First-principles data

rSCAN gives Na2RbH3 in #71 a mh* (harmonic average over directions) of 1.786 m_e.
DFT (LDA) gives KTiF2BrCl in I4/mmm a DOS near EF (about ±0.4 eV) of 0.411 states/eV per atom, a spin polarisation of the electronic states near the Fermi level of 92.41 % and a maximum spin magnetic moment on a single atom of 0.953 μ_B.